Calculated properties

rev-vdW-DF2 on r²SCAN+rVV10 geometries run on amorphous SiOCN with 11% H (modelled as Si40O40N18C10H14), reaction Si-N + H2S → Si-SH + H-N of one molecule with one Si-N bond, at one 1.72 Å bond picked for a low transition state, with the attacked Si bonded to 1 O and 3 N, and the leaving N to 1 H and 2 Si at angles of 116° and 116° to the bond (remark: not checked against measurements; the glass is a bond-switching model) finished: relative energy ΔE of the reactant complex (free gas + empty glass = 0) = -0.52 eV